Computed values

RPBE//rev-vdW-DF2 predicts that the bond-breaking step N$_2$O* → NO* + nitrogen adatom on ruthenium (0001) with a preadsorbed CO density of 9.8 nm⁻² (1.02 nm² of surface per periodic cell) (remark: the barrier may be too high, as the path starts above the reactants' lowest state; the reactant is unbound in this method, so this means little) has an energy barrier for the surface reaction from the adsorbed initial state of 0.62 eV.